Simulation summary

InSiAs [#44] by r2SCAN+rVV10 → theoretical lowest direct bandgap 0.92 eV